DFT results

| Compound | Space group | Functional | Remark | Net moment [μB/atom] |
|---|---|---|---|---|
| Cs3KHf2O6 | P63/mcm, no. 193 | r2SCAN | - | 0.0 |
| Hf3Ti2Si3B | P63/mcm, no. 193 | r2SCAN | the magnetic order is undecided | 0.0 |